Calculated properties

Within r2SCAN, a pair made of an O monovacancy and Zr replacing Y (V(O)–Zr(Y)) in bixbyite Y2O3 (charge state +1, at the Y site coordinated by 6 O at 2.25–2.33 Å) (remark: such values missed their lab check) is found to have an initial-state O 1s BE shift vs. pristine bulk (one atom at 2.2 Å from the defect center, lower-valued of 2 distinct environments there) of 0.56 eV, an initial-state O 1s core-level shift (CLS, binding-energy scale) from pristine bulk for one atom in the shell 2.2 Å from the defect center, higher in value of the shell's 2 site classes of 0.62 eV, an initial-state ΔBE(O 1s) vs. defect-free crystal (single atom at r = 2.5 Å from defect center) of 0.69 eV, an initial-state ΔBE(O 1s) vs. defect-free crystal (single atom at r = 2.7 Å from defect center) of 0.67 eV, an initial-state ΔBE(O 1s) vs. defect-free crystal (single atom at r = 3.1 Å from defect center) of 0.68 eV and an initial-state ΔBE(O 1s) vs. defect-free crystal (single atom at r = 3.3 Å from defect center) of 0.31 eV.

Within PBEsol ΔSCF on HSE06 geometries, an O atom (bonded to 3 Ga at 1.87 to 1.95 Å; 3.5 Å from the defect's centre; 3.9 Å into the amorphous InGaZnO4 from the interface) at N on O's site with added H (charge 0; 0.7 Å into the amorphous InGaZnO4 from the interface) in a stack of amorphous Al2O3 film on amorphous InGaZnO4 (remark: atoms' shifts narrowly missed their lab check; one small model of the interface; includes a wider rearrangement of the stack) is found to have an oxygen 1s binding energy minus its average over the interior of the amorphous InGaZnO4 lacking the defect of 0.50 eV, an initial-state contribution to the O 1s core-level shift relative to the mean line position inside defect-free amorphous InGaZnO4 of 0.18 eV and a total minus initial-state O 1s BE shift, both measured from the mean line inside the amorphous InGaZnO4 with the defect absent of 0.32 eV.